Simulation summary

| Compound | System | Theory | Remark | Infrared intensity (per cell, field normal to the surface) [km/mol] |
|---|---|---|---|---|
| hydroxylated α-quartz SiO2(0001) with 9.7 geminal Si–OH per nm² | band of the bend of OH bonded to Si (3 modes per cell) at the reacting site before the step O-H* + SiMe3(NMe2) → O-SiMe3* + HNMe2, supercell cross-section 1.4 nm² | rev-vdW-DF2 | not checked against measurements | 13 |